* Y2TiNi3Ge4 (space group P-4m2, No. 115): DFT-r2SCAN electronic DOS at the Fermi energy 0.43 per eV per atom